DFT results

Ca<sub>2</sub>Ag<sub>3</sub>TaO<sub>6</sub> (C2/m, monoclinic), temp. 600 K / r²SCAN / κ<sub>ph</sub> 3.4 W/m·K / κ<sub>L</sub> (isotopically pure) 3.4 W/m·K / lattice contribution to the thermal conductivity with 100 nm grains 2.5 W/m·K / lattice thermal diffusivity (D<sub>lat</sub>) 1.3 mm²/s / constant-volume heat capacity 2.56 MJ/(m³ K) / heat-capacity-weighted anharmonic linewidth-to-frequency ratio in percent 6.6
monoclinic silver(II) oxide, free carriers (electrons) / r²SCAN + spin-orbit coupling (remark: The undoped crystal's own electrons and holes change the coefficient by 10 μV/K or more up to 10¹⁹ per cm³ at 300 K, up to 10²⁰ at 600 K and up to 10²¹ at 900 K, and the second set's often at heavier doping and lower temperature too. Those values hang on the gap, and on giving electrons and holes the same relaxation time. r2SCAN usually makes a gap too narrow. HSE06 gives these bands a gap of 0.84 eV) / thermopower S with 1e+18 carriers/cm³ at 300 K -200 μV/K / thermopower S with 1e+19 carriers/cm³ at 300 K -328 μV/K / thermopower S with 1e+20 carriers/cm³ at 300 K -210 μV/K / thermopower S with 1e+21 carriers/cm³ at 300 K -70 μV/K
La3Ga4Cl (I4/mcm), holes / HSE06 + spin-orbit coupling / thermopower S with 1e+18 carriers/cm³ at 900 K 1 μV/K / thermopower S with 1e+19 carriers/cm³ at 900 K 1 μV/K / thermopower S with 1e+20 carriers/cm³ at 900 K 0 μV/K / thermopower S with 1e+21 carriers/cm³ at 900 K -1 μV/K
Rb2Be2Si2O7 (Pnn2), holes / r²SCAN + spin-orbit coupling / thermopower S with 1e+18 carriers/cm³ at 300 K 659 μV/K / thermopower S with 1e+19 carriers/cm³ at 300 K 461 μV/K / thermopower S with 1e+20 carriers/cm³ at 300 K 267 μV/K / thermopower S with 1e+21 carriers/cm³ at 300 K 105 μV/K
Ge3Sb2O9 (P63/m), holes / r²SCAN + spin-orbit coupling / thermopower S with 1e+18 carriers/cm³ at 300 K 554 μV/K / thermopower S with 1e+19 carriers/cm³ at 300 K 357 μV/K / thermopower S with 1e+20 carriers/cm³ at 300 K 173 μV/K / thermopower S with 1e+21 carriers/cm³ at 300 K 55 μV/K
double perovskite Sr<sub>2</sub>DyRuO<sub>6</sub> / r²SCAN / cell volume per atom 14 A^3/atom
MnSc<sub>2</sub>VO<sub>6</sub> (P1, triclinic) / r²SCAN+U and HSE06 (remark: signs depend on the cell's orientation) / e11 coefficient 0.32 C/m² / e12 coefficient 0.83 C/m² / e13 coefficient 0.45 C/m² / e14 coefficient 0.25 C/m² / e15 coefficient 0.61 C/m² / e16 coefficient -0.20 C/m²
Pb2TiO(SeO3)2ClF (P21) / r²SCAN (remark: signs depend on the cell's orientation) / electro-optic coefficient r<sub>61</sub> -0.28 pm/V / electro-optic coefficient r<sub>63</sub> 0.20 pm/V